Simulation summary

[r2SCAN+rVV10] pristine Mo(110), O atom (bonded to S, and to 2 Mo of the surface; one of 2 alike) of intact adsorbed SO2, adsorbate coverage of 0.89 per nm² (remark: at best metastable, as a reacted form is lower): internuclear distance of the oxygen-sulfur bond = 1.66 Å, shortest adsorbate–surface O–Mo distance = 2.11 Å, longest O–Mo bond length to the surface = 2.28 Å, vertical position with respect to the top non-H surface atom prior to adsorption = 1.8 Å